Simulation summary

With DFT-LDA, we obtain for a (11-20)-oriented CuHfNS surface [No. 166] (9.0 Å thick film) an ionization energy of 5.37 eV.
Calculations on Bi substituting for Te (site 1 of 4) in a sheet of SnGeSb4Te8 (1 in 16) with WC yield a calculated widest gap near the Fermi level of 0.356 eV and a calculated gap between filled and empty levels of 0.000 eV.